Within DFT-r2SCAN, Hg3SeTe2 in P3m1 is found to have a ΔE_f of -0.2 eV per atom.

Within DFT-r2SCAN, CuGa₃Sb₂Te₂ in P4̄m2 is found to have a ΔE_f of -0.3 eV per atom.

Within DFT (LDA), HfO₃Sn in R3m is found to have a ΔE_f of -2.8 eV per atom.

Within DFT (LDA), Ti3N in P6322 is found to have a ΔE_f of -1.2 eV per atom.